First-principles data

Compound & Space group & Theory & Plasma energy [eV] & rms electron group velocity at EF [×10⁵ m/s] & Electrical resistivity times electron MFP [×10⁻¹⁶ Ω m²] & Plasma frequency along the direction where it is lowest [eV] & Drude plasma energy (maximum over directions) [eV] & Resistivity scaling figure of merit ρλ for the best axis [×10⁻¹⁶ Ω m²] \\
\hline
TiRh5Ga4 & P4/mmm & r2SCAN meta-GGA & 3.87 & 4.65 & 17.8 & 3.75 & 3.93 & 16.1 \\
SnMg2S & No. 166 & r2SCAN meta-GGA & 5.62 & 14.5 & 22.6 & 0.43 & 6.87 & 15.1 \\
Au6LaBa2 & No. 191 & r2SCAN meta-GGA & 4.00 & 5.40 & 18.6 & 2.70 & 4.51 & 15.3 \\
IrCoYSi2 & No. 119 & r2SCAN meta-GGA & 4.21 & 5.29 & 16.5 & 3.60 & 5.22 & 11.8 \\